Simulation summary

* BaSrAg2Ga6 intermetallic (Amm2): r2SCAN+D4 density of states within about 0.4 eV of the Fermi energy 0.356 states/eV per atom, alloy formation enthalpy from the I4mm parent compounds BaAgGa3 and SrAgGa3 0.722 meV per atom
* Sr8RuRh3 intermetallic (Pm-3m): DFT-r2SCAN density of states within about 0.4 eV of the Fermi energy 0.725 states/eV per atom, Hill shear modulus 12.50 GPa, E_Hill 33.38 GPa, elastic stiffness coefficient c11 79.17 GPa, elastic stiffness coefficient c12 11.03 GPa, elastic stiffness coefficient c44 5.40 GPa
* V2Ag3Au5 (Amm2): DFT-r2SCAN (remark: doubtful: the cells may be in different spin or electronic states, so their differences needn't come from the stated change) density of states within about 0.4 eV of the Fermi energy 0.506 states/eV per atom, highest zone-center phonon frequency of the computed cell 225.3 1/cm
* Mg2PtAuGa (C2/c): DFT-HSE06 density of states within about 0.4 eV of the Fermi energy 0.258 states/eV per atom, highest zone-center phonon frequency of the computed cell 283.3 1/cm
* Hf2Ti2Al3 intermetallic (P6/mmm): WC density of states within about 0.4 eV of the Fermi energy 0.601 states/eV per atom
* V2Pd (C2/m): DFT-PBEsol density of states within about 0.4 eV of the Fermi energy 1.025 states/eV per atom
* Cr2IrRh (P4/mmm): LAK density of states within about 0.4 eV of the Fermi energy 0.909 states/eV per atom
* GdYMn2Fe2Si4 (C222): DFT-HSE06 density of states within about 0.4 eV of the Fermi energy 0.271 states/eV per atom, spin polarisation in the vicinity of the Fermi level -27.72 %, largest atomic spin magnetic moment 7.031 μ_B